With r²SCAN+rVV10, we obtain for the F_{Se} defect in monoclinic arsenic triselenide (Wyckoff position 4e, coordinated by 2 As at 2.41 Å on average) a nearest-neighbour F–As distance, charge state +1 of 1.79 Å, an off-center distance of the F dopant, charge state +1 of 0.68 Å, a nearest-neighbour F–As distance, charge state 0 of 1.79 Å, an off-center distance of the F dopant, charge state 0 of 0.65 Å, a nearest-neighbour F–As distance, charge state -1 of 1.81 Å and an off-center distance of the F dopant, charge state -1 of 1.17 Å.